When zinc-blende CHf (-1.2% uniaxial deformation along [111]) is calculated with SevenNet-l3i5+D3(BJ) (machine-learned potential), the energy difference ΔE with respect to the unstrained lattice is 1.015 meV/atom and the σ_uniaxial (tensile > 0) is -1.690 GPa.
When TlSe-type In₀.₅Ga₀.₅Se [I4/mcm, #140] (-4.5% (100) biaxial strain) is calculated with PBE, the energy difference ΔE with respect to the unstrained lattice is 23.35 meV/atom and the mean in-plane stress σ∥ (positive = tensile) is -3.205 GPa.
When a nanosheet of Bi₃SbTe₆ (-1.5% equibiaxial in-plane strain) is calculated with MACE-MPA-0+D3(BJ) (machine-learned potential), the energy difference ΔE with respect to the unstrained lattice is 3.303 meV/atom and the average in-plane stress (tensile positive) is -1.116 N/m.
When ordered WS₁.₅Se₀.₅ [P3m1, #156] (+2.4% (0001) biaxial strain) is calculated with MACE-MPA-0+D3(BJ) (machine-learned potential), the energy difference ΔE with respect to the unstrained lattice is 17.31 meV/atom and the mean in-plane stress σ∥ (positive = tensile) is 5.916 GPa.
When a nanosheet of MoTe₂ (uniaxial ε = +6% along the shortest lattice translation) is calculated with MACE-MPA-0 (machine-learned potential), the energy difference ΔE with respect to the unstrained lattice is 18.52 meV/atom and the 2D uniaxial stress σ (positive in tension) is 2.609 N/m.
We ran LDA on graphite (C) [P6₃/mmc, #194] (+0.5% (0001) biaxial strain) and found that its energy difference ΔE with respect to the unstrained lattice is 1.568 meV/atom and its mean in-plane stress σ∥ (positive = tensile) is 6.432 GPa.
We ran PET-OMat-S (machine-learned potential) on CsHgSbSe₃ [Cmc2₁, #36] (under biaxial strain of +2% in the (100) plane, other dimensions fixed) and found that its energy difference ΔE with respect to the unstrained lattice is 2.376 meV/atom and its mean in-plane stress σ∥ (positive = tensile) is 0.528 GPa.
We ran r²SCAN on AgBr₆Cs₂Sb double perovskite (-2% (001) biaxial strain) and found that its energy difference ΔE with respect to the unstrained lattice is 4.810 meV/atom and its mean in-plane stress σ∥ (positive = tensile) is -1.119 GPa.
We ran PBE on MoW2O9 [Cmmm] (+3% uniaxial strain along [001], other dimensions held) and found that its energy difference ΔE with respect to the unstrained lattice is 20.27 meV/atom and its σ_uniaxial (tensile > 0) is 13.75 GPa.
We ran EAM (force field) on MoW₆ [Fmmm, #69] (-0.75% uniaxial deformation along [010]) and found that its energy difference ΔE with respect to the unstrained lattice is 1.104 meV/atom and its σ_uniaxial (tensile > 0) is -2.974 GPa.
We ran non-SCC DFTB (tight binding) on O₂Si [Ima2, #46] (under biaxial strain of +2% in the (001) plane, other dimensions fixed) and found that its energy difference ΔE with respect to the unstrained lattice is 5.970 meV/atom and its mean in-plane stress σ∥ (positive = tensile) is 2.846 GPa.
When In₂N₄ScY [P2/m, #10] (+0.5% uniaxial deformation along [100]) is calculated with PBEsol, the energy difference ΔE with respect to the unstrained lattice is 0.182 meV/atom and the σ_uniaxial (tensile > 0) is 1.183 GPa.
When wurtzite MgTe (+2.4% (0001) biaxial strain) is calculated with PBE, the energy difference ΔE with respect to the unstrained lattice is 6.815 meV/atom and the mean in-plane stress σ∥ (positive = tensile) is 1.361 GPa.
When ordered Sn₀.₂₅Ge₀.₂₅Si₀.₅O₂ [P1, #1] (under biaxial strain of +3% in the (001) plane, other dimensions fixed) is calculated with PET-OMat-S (machine-learned potential), the energy difference ΔE with respect to the unstrained lattice is 10.24 meV/atom and the mean in-plane stress σ∥ (positive = tensile) is 3.235 GPa.
When ordered GaP₀.₄As₀.₄Sb₀.₂ [I4̄m2, #119] (under biaxial strain of +3.6% in the (001) plane, other dimensions fixed) is calculated with PET-OMAD-S (machine-learned potential), the energy difference ΔE with respect to the unstrained lattice is 24.98 meV/atom and the mean in-plane stress σ∥ (positive = tensile) is 4.534 GPa.
When Se [P3₁21, #152] (-3% (0001) biaxial strain) is calculated with PBEsol+D3(BJ), the energy difference ΔE with respect to the unstrained lattice is 8.530 meV/atom and the mean in-plane stress σ∥ (positive = tensile) is -1.919 GPa.
When ordered AlP₀.₄As₀.₆ [I4̄m2, #119] (+2% [100] uniaxial strain, lateral dimensions fixed) is calculated with PBEsol, the energy difference ΔE with respect to the unstrained lattice is 3.689 meV/atom and the σ_uniaxial (tensile > 0) is 2.726 GPa.
When Co₂CuNi₂ [R3̄m, #166] (+3% (0001) biaxial strain) is calculated with EAM (force field), the energy difference ΔE with respect to the unstrained lattice is 18.84 meV/atom and the mean in-plane stress σ∥ (positive = tensile) is 8.198 GPa.
When B₅CHf₂Zr₄ [P3m1, #156] (-3% uniaxial deformation along [0001]) is calculated with PET-OMat-S (machine-learned potential), the energy difference ΔE with respect to the unstrained lattice is 4.970 meV/atom and the σ_uniaxial (tensile > 0) is -3.652 GPa.
When ordered Sn₀.₂₅Si₀.₇₅O₂ [P2/m, #10] (+0.75% uniaxial deformation along [001]) is calculated with rigid-ion Morse (force field), the energy difference ΔE with respect to the unstrained lattice is 0.529 meV/atom and the σ_uniaxial (tensile > 0) is 2.451 GPa.
When TaNb3N4 [Pmm2] (+1.5% biaxial strain in the (001) plane) is calculated with PET-OMat-S (machine-learned potential), the energy difference ΔE with respect to the unstrained lattice is 11.00 meV/atom and the mean in-plane stress σ∥ (positive = tensile) is 10.32 GPa.
We ran Stillinger-Weber (force field) on SZn [P3m1, #156] (-2% (0001) biaxial strain) and found that its energy difference ΔE with respect to the unstrained lattice is 6.642 meV/atom and its mean in-plane stress σ∥ (positive = tensile) is -3.098 GPa.
When Bi₂Te₃ [R3̄m, #166] (under biaxial strain of -2.25% in the (0001) plane, other dimensions fixed) is calculated with LDA, the energy difference ΔE with respect to the unstrained lattice is 11.34 meV/atom and the mean in-plane stress σ∥ (positive = tensile) is -2.573 GPa.
We ran revPBE on AuO₂Rb [Cmcm, #63] (+0.8% (001) biaxial strain) and found that its energy difference ΔE with respect to the unstrained lattice is 0.479 meV/atom and its mean in-plane stress σ∥ (positive = tensile) is 0.374 GPa.